When Ba2HgSn (P4/mmm, No. 123) is calculated with HSE06, the theoretical band gap is 0.00 eV. When Hf2OsAl3 (P63/mmc, No. 194) is calculated with MS0, the theoretical band gap is 0.00 eV.